Calculated properties

[PBEsol] α-cristobalite SiO2(101) with 4.9 single silanols per nm², band of the C-C stretch of CH3 bonded to C (one mode per cell) at the reacting site after the step Hf-O-H* + ZnEt2 → Hf-O-ZnEt* + C2H6 (earlier: HfCl4 binds at O-H and loses Cl as HCl, then H2O replaces the grafted group's Cl with OH, releasing HCl (three times)), 1.6 nm² cell (remark: such values missed their lab check in r2SCAN+rVV10; another conformer than in r2SCAN+rVV10; the product may have lower forms): harmonic vibrational wavenumber ν̃ = 1019 cm⁻¹
[r²SCAN+rVV10] β-Si3N4(0001) with 6.0 OH and 6.0 NH per nm², loss peak (mostly the bend of NH bonded to two Si) in the infrared difference spectrum (after less before, reacting groups only, field normal to the surface, 20 cm-1 line width) of the step O-H* + HfCl4 → O-HfCl3* + HCl, 1.5 nm² cell (remark: such values missed their lab check in r2SCAN+rVV10; the product may have lower forms): harmonic vibrational wavenumber ν̃ = 1209 cm⁻¹
[rev-vdW-DF2] amorphous HfO2 with a surface OH density of 6.7 nm⁻², band of the umbrella of CH3 bonded to Si (3 modes per cell) at the reacting site after the step O-H* + SiMe3(NMe2) → O-SiMe3* + HNMe2, simulation cell of 1.2 nm² (remark: such values missed their lab check in r2SCAN+rVV10; one small patch, and a learned potential made the glass; the product may have lower forms): intensity-weighted average harmonic wavenumber = 1233 cm⁻¹